WNiAl(010) slab in No. 65, d_slab = 14.7 Å | SOGGA | mean density of states in a window of roughly ±0.2 eV centred on EF: 0.927 states/eV per atom
chalcopyrite AgAlS2, Pd_Al, 1 in every 8 substituted | PET-OMat-S (machine-learned potential) | substitution energy E_sub: 3.78 eV
Ba3IrO6, (010)-cut slab, film thickness ~12 Å, plane indexed on the ordered lattice, S replacing the outermost O atoms | r2SCAN meta-GGA | total magnetic moment per atom: 0.20 μB per atom
CoAsO4(110) slab in No. 74, d_slab = 10.0 Å | HSE12 | VBM depth below vacuum: 8.29 eV
RuPtNi2 in No. 123 | r2SCAN meta-GGA | heat of formation: 0.03 eV/atom
InGaAl4Sb6 in P1, neutral Sb-on-Al antisite (site 2 of 4), 24-atom cell, from the pure elements | mBEEF (remark: doubtful: it includes the strain energy of another functional's geometry) | formation enthalpy: 1.89 eV
SiGe3S4 in No. 5 | HSE06+D3 | theoretical band gap Eg: 0.95 eV
HgZn4Se2Te3 in No. 8, H_i (q = 0), 30-atom host supercell, chemical potentials taken from the elemental phases | r2SCAN meta-GGA | formation enthalpy: 1.58 eV
SrPtZn(100) slab in No. 129, d_slab = 4.3 Å | HSE06 hybrid DFT (remark: doubtful: it includes the strain energy of another functional's geometry) | E_surf: 0.74 J m-2
CsNaSb in No. 139 | PET-MAD-S 1.6 (machine-learned potential) | K0: 13 GPa
KScTi2O6 in No. 15 | DFT (PBEsol) | effective mass of electrons: 1.86 mₑ
CaBe2Ge2-type TbIr2Si2 | HSE06 hybrid DFT | total magnetic moment per atom: 1.25 μB per atom
Yb2SnGe2 in No. 127, Zn_Ge, 1 in every 12 substituted | r2SCAN meta-GGA (remark: doubtful: two programs disagree under PBEsol) | mean density of states in a window of roughly ±0.4 eV centred on EF: 4.228 states/eV per atom
Ce2Br5 in P21/m | HSE06 hybrid DFT | total magnetic moment per atom: 0.43 μB per atom
RhCu5(110) slab in No. 123, d_slab = 5.5 Å | HSE06 hybrid DFT (remark: doubtful) | mean density of states in a window of roughly ±0.2 eV centred on EF: 0.407 states/eV per atom
V2O5 in No. 43 | r2SCAN meta-GGA | cell length a: 10.14 Å | unit-cell edge length b: 19.97 Å
Ca2Ir2In in P4/mbm, (100) surface, 10.3 Å film | r²SCAN+SOC | mean density of states in a window of roughly ±0.2 eV centred on EF: 0.519 states/eV per atom
NbNiCuAl in I-4m2 | MACE-MPA-0 (machine-learned potential) | cell volume per atom: 13.8 Å^3/atom
ScAl2 in No. 191 | WC | mean density of states in a window of roughly ±0.2 eV centred on EF: 0.394 states/eV per atom | Fermi velocity averaged over the Fermi surface: 5.373 10⁵ m/s
CaAg2In5 in Immm, Zn substituting for Ag, 1 in 6 | r²SCAN+SOC | mean density of states in a window of roughly ±0.4 eV centred on EF: 0.294 states/eV per atom
KNaZnSe2(001) slab in No. 15, d_slab = 8.1 Å | HSE06 hybrid DFT | electron affinity (EA): 2.38 eV
Sc3CoIn2 in P4/mmm, neutral Co vacancy, 24-atom cell, from the pure elements | r2SCAN meta-GGA | formation enthalpy: 1.54 eV
MoZnInF6(11-20) slab in No. 149, d_slab = 11.0 Å | DFT (PBEsol) | E_surf: 0.48 J m-2
FeIr2Ni8 in C2/m | r2SCAN meta-GGA (remark: doubtful; without LO-TO splitting) | highest-frequency Γ mode without LO–TO splitting: 268 cm-1
pyrite-type PdN2 in Pa-3, Pt substituting for Pd, 1 in 16 | r²SCAN+D3(BJ)+SOC (remark: doubtful) | substitution energy E_sub: 0.48 eV
InGaBP3 in No. 8, Va_In (q = 0), calculated in a cell of 36 atoms | r2SCAN meta-GGA | theoretical largest eigenvalue gap in the neighborhood of the Fermi level: 0.265 eV | theoretical energy gap between occupied and unoccupied states: 0.000 eV
TiTe in No. 62, Br_Te, 1 in every 16 substituted | HSEsol | mean density of states in a window of roughly ±0.4 eV centred on EF: 0.421 states/eV per atom
Hf3TiIn2Al2 in No. 107 | r²SCAN+rVV10+SOC | mean density of states in a window of roughly ±0.4 eV centred on EF: 0.634 states/eV per atom | mixing enthalpy with respect to P4/mmm Ti2InAl and P4/mmm Hf2InAl: 4.860 meV/atom
NbMo3S4Se4 in No. 187, Sb_Mo (next to 3 S and 3 Se), x_Sb = 16.7% | r²SCAN+D3(BJ) | mean density of states in a window of roughly ±0.4 eV centred on EF: 0.251 states/eV per atom
Na3Ba2SrAsSb2 in No. 38 | MS0 | mh* (harmonic average over directions): 0.317 mₑ | mixing enthalpy with respect to P-62m Na3Ba3AsSb2 and P-62m Na3Sr3AsSb2: 1.336 meV/atom
Pt2Cu13(010) slab in No. 2, d_slab = 10.7 Å | SG4 | mean density of states in a window of roughly ±0.2 eV centred on EF: 0.386 states/eV per atom
Y2Pd3AgAl4 in No. 115, Va_Al (q = 0) (site 2 of 3), calculated in a cell of 30 atoms | DFT (PBEsol) (remark: doubtful: it relaxed to a cell whose proportions differ from the given one's by over 8%) | mean density of states in a window of roughly ±0.4 eV centred on EF: 0.596 states/eV per atom